Computed values

formula  space group  case  observed  method  remark  result
Al4SiC4  P63mc, no. 186  -  -  r2SCAN+rVV10  -  E_f -0.20 eV atom⁻¹
CuFe2Ti3(PO4)6  P1, no. 1  -  -  r2SCAN+U  -  mass density 3.37 g cm⁻³; energy above the convex hull of competing phases 33 meV per atom
MgNi4O8  R-3m, no. 166  temperature: 300, mass of: Mg, mass: 58.7  -  Boltzmann equation in r2SCAN+U, with Mg's mass set to 58.7  -  mean phonon Γ/ω at room temperature (r2SCAN+U BTE, atomic mass of one species altered) 0.76 %; κC/(κP + κC) at room temperature (phonon BTE, r2SCAN+U, mass substitution on one element) 1.49 %; proportion of heat-carrying phonon scattering caused by 4-phonon interactions at room temperature (Peierls-Boltzmann equation, r2SCAN with a Hubbard U correction, one element assigned a different mass) 3.6 %; mean free path Λ50 at which the normalised cumulative κ_lat reaches 0.5 (r²SCAN+U BTE, one element's mass modified, T = 300 K) 68.5 nm
Zr3SiO8  I-42m, no. 121  -  -  r²SCAN  the crystal is unstable  energy liberated by reaction with solid H2O 0.41 eV per molecule
rhombohedral germanium(II) telluride (0001)  -  -  -  r2SCAN+D4  may be polar  surface energy γ 0.35 J/m^2
ilmenite sodium metaantimonate  -  -  band gap 3.6 eV (ilmenite)  r²SCAN  -  calculated bandgap energy 3.61 eV
Mg3Nb2O8  C2/m  -  -  r²SCAN  -  shear modulus μ 57 GPa; elastic modulus (E) 147 GPa
Mn3Cu13  Im-3m, no. 229  -  -  r²SCAN  -  maximum local magnetic moment 3.94 μB; magnetization 0.00 T; magnitude of the spin polarisation P at the Fermi energy 0.00 %; energetic preference for ferromagnetism over the lowest-lying alternative ordering -42 meV per magnetic atom